- bare C54-TiSi2(001) vs. a-HfO2 (6.7 OH/nm²), initial uptake of tetrakis(dimethylamido)hafnium after the inhibitor 3-hexyne (100 Pa; a layer with a one-molecule gap in each cell wherever it stays), precursor at 10 Pa: transition-state theory on optB88-vdW//r²SCAN+rVV10 (no better than guessing on published processes) (remark: r2SCAN+rVV10 missed its lab check on sticking probabilities; first steps on ideal surfaces, not a film's selectivity; one patch of a glass that a learned potential made; the slab has a lower form; this approach missed its lab check on selectivity; uptake on TiSi2(001) is rough) log₁₀ of the uptake-rate ratio of TiSi2(001) to HfO2 at 250 °C -4.8, log₁₀ of the uptake-rate ratio of TiSi2(001) to HfO2 at 350 °C -5.8